gaseous CoCl2(PMe3)⁺, triplet, cation of: dichloro(trimethylphosphine)cobalt
functional: ωB97X-D3(BJ)
ZPVE: 3.231 eV

gaseous Mo(EtCp)(CO)2(NO)⁻, doublet, anion of: dicarbonyl(ethylcyclopentadienyl)(nitrosyl)molybdenum
functional: ωB97X-D3(BJ)
ZPVE: 4.476 eV

gaseous SnMe(NH2)⁺, doublet, cation of: amido(methyl)tin
functional: ωB97X-D3(BJ)
ZPVE: 1.647 eV
lowest harmonic vibrational frequency: 39 1/cm
max. harmonic vib. freq.: 3678 1/cm

gaseous Fe(PF3)⁺, quartet, cation of: (trifluorophosphine)iron
functional: ωB97X-D3(BJ)
ZPVE: 0.290 eV
lowest harmonic vibrational frequency: 144 1/cm
max. harmonic vib. freq.: 990 1/cm

gaseous LaMeCl2, name: dichloro(methyl)lanthanum
functional: ωB97X-D3(BJ)
ZPVE: 0.946 eV
lowest harmonic vibrational frequency: 44 1/cm
max. harmonic vib. freq.: 3101 1/cm

gaseous NbF5(AsH3)⁺, doublet, in loosely held pieces, cation of: (arsine)pentafluoroniobium
functional: ωB97X-D3(BJ)
ZPVE: 0.972 eV

gaseous Sc(SH)2, name: bis(sulfanyl)scandium
functional: ωB97X-D3(BJ)
ZPVE: 0.445 eV
lowest harmonic vibrational frequency: 43 1/cm
max. harmonic vib. freq.: 2652 1/cm

gaseous BaBr⁺, singlet, cation of: barium monobromide
functional: ωB97X-D3(BJ)
ZPVE: 0.016 eV
harmonic wave number ν̃_harm: 264 1/cm

gaseous InH(NMe3), name: hydrido(trimethylamine)indium
functional: ωB97X-D3(BJ)
ZPVE: 3.463 eV

gaseous Ni(CO)3(NH3)⁻, doublet, in loosely held pieces, anion of: amminetricarbonylnickel
functional: ωB97X-D3(BJ)
ZPVE: 1.601 eV

gaseous MnCl(CO)⁻, quartet, anion of: carbonylchloromanganese
functional: ωB97X-D3(BJ)
remark: the ion may have a lower form
ZPVE: 0.223 eV
lowest harmonic vibrational frequency: 76 1/cm
max. harmonic vib. freq.: 1797 1/cm

gaseous Fe(OAc)2, name: bis(acetato)iron
functional: ωB97X-D3(BJ)
ZPVE: 2.798 eV

gaseous SiCl3(acac)⁺, doublet, in loosely held pieces, cation of: (acetylacetonato)trichlorosilane
functional: ωB97X-D3(BJ)
ZPVE: 3.268 eV

gaseous SnMeBr3⁺, doublet, cation of: tribromo(methyl)tin
functional: ωB97X-D3(BJ)
ZPVE: 1.065 eV
lowest harmonic vibrational frequency: 60 1/cm
max. harmonic vib. freq.: 3206 1/cm

gaseous WCl4Br⁻, triplet, anion of: bromotetrachlorotungsten
functional: ωB97X-D3(BJ)
ZPVE: 0.156 eV
lowest harmonic vibrational frequency: 72 1/cm
max. harmonic vib. freq.: 394 1/cm

gaseous WS3, name: tungsten trisulfide
functional: ωB97X-D3(BJ)
ZPVE: 0.139 eV

gaseous Ta(NtBu)Br, name: bromo(tert-butylimido)tantalum
functional: ωB97X-D3(BJ)
remark: a ground state's spin is unsure
ZPVE: 3.478 eV

gaseous RhCl(PF3)2, name: chlorobis(trifluorophosphine)rhodium
functional: ωB97X-D3(BJ)
ZPVE: 0.643 eV

gaseous W(CO)(N2)⁻, doublet, anion of: carbonyl(dinitrogen)tungsten
functional: ωB97X-D3(BJ)
ZPVE: 0.416 eV
lowest harmonic vibrational frequency: 90 1/cm
max. harmonic vib. freq.: 2004 1/cm

gaseous MoEtCl4⁺, triplet, rearranged, cation of: tetrachloro(ethyl)molybdenum
functional: ωB97X-D3(BJ)
ZPVE: 1.975 eV

gaseous PMe2(OtBu), name: (tert-butoxy)dimethylphosphine
functional: ωB97X-D3(BJ)
ZPVE: 5.524 eV

gaseous SeCl(NHMe)⁻, doublet, in loosely held pieces, anion of: chloro(methylamido)selenium
functional: ωB97X-D3(BJ)
ZPVE: 1.482 eV
lowest harmonic vibrational frequency: 65 1/cm
max. harmonic vib. freq.: 3177 1/cm

gaseous GaCl3(NHMe2), name: trichloro(dimethylamine)gallium
functional: ωB97X-D3(BJ)
ZPVE: 2.749 eV

gaseous GeMeI⁻, doublet, anion of: iodo(methyl)germanium
functional: ωB97X-D3(BJ)
ZPVE: 0.977 eV
lowest harmonic vibrational frequency: 141 1/cm
max. harmonic vib. freq.: 3114 1/cm